According to GGA-PBEsol, C2 Si1 Zr1(11-20) in P3m1 (d_slab = 8.2 Å) (remark: doubtful: the cells may differ in a second way, such as a distortion that only some of them made, so their differences needn't come from the stated change) has an electron affinity of 3.18 eV.
According to rev-vdW-DF2, a Te_{P} center in Cd1 Cl1 Hg1 P1 in Pmm2 (12.5% Te-doped) has a theoretical widest gap near the Fermi level of 0.686 eV and a theoretical gap between filled and empty levels of 0.000 eV.
According to GGA-PBE, the (100) surface of rutile VO2 in P42/mnm (11.5 Å film) has a surface energy of 0.45 J/m².
At the GGA-PBE level, As3 Ga1 In2(11-20) in P3m1 (d_slab = 8.4 Å) shows an ionization potential of 4.93 eV.